Computed values

- PdAg2 (I4/mmm), (001) surface, t_film = 11.8 Å: r2SCAN work function φ 4.3 eV
- ThPt2B2C (I4/mmm), (100) surface, t_film = 5.7 Å: HSE06 work function φ 4.3 eV
- Mo2SSe2Te, Sb substituting for Te in a sheet, 25% Sb doping: LDA (remark: doubtful) work function φ 5.4 eV
- CaMgCu (P4/nmm), (100) surface, 16.9 Å film: SG4 work function φ 3.0 eV